Simulation summary

Crystal & Case & Theory & Remark & Result \\
\hline
low-density amorphous InGaZnO$_{4}$ (4.75 g/cm³) & O atom (bonded to 3 In and 1 Zn; 3.75 Å from the defect) at an O vacancy holding one H (charge +1; as H on metal; the missing O was bonded to 1 In, 1 Ga and 2 Zn; nearest metals Zn at 1.7 Å, Zn at 1.9 Å, Ga at 2.2 Å, In at 2.5 Å and Zn at 3.1 Å) & LAK on r2SCAN geometries & such values missed their lab check; a learned potential made the glass; the sign means little, as η is near 1 & quadrupole coupling C_Q of ¹⁷O -2.64 MHz \\
methylated a-SiO$_{2}$ slab modeling SiOCH, bearing 2.8 Si-CH$_{3}$ groups and 1.4 OH groups per nm² & reaction PH2(tBu) → C4H10P* + H* (by P-H scission, with the H going to the surface's O, opening one of the surface's Si-O bonds; PH2(tBu) = (tert-butyl)phosphine), 1.45 nm² supercell, gas pressure 10 Pa & transition-state theory on optB88-vdW//r2SCAN+rVV10 & r2SCAN+rVV10 missed its lab check on sticking probabilities; one patch of a glass that a learned potential made; the product can fall back, so it assumes a further step that takes 1 s; the slab may have a lower form; with estimated vibrations & log10 of the net rate per site in s⁻¹, ignoring competing reactions (150 °C) -32.3; log10 of the net rate per site in s⁻¹, ignoring competing reactions (250 °C) -28.9; log10 of the net rate per site in s⁻¹, ignoring competing reactions (350 °C) -26.5; log10 of the net rate per site in s⁻¹, ignoring competing reactions (450 °C) -24.8 \\